First-principles data

Compound & Space group & Case & Theory & Computed band-gap energy [eV] \\
\hline
Na$_3$As & P6$_3$cm, hexagonal & start: r²SCAN & GW (G0W0 from r2SCAN) & 1.18 \\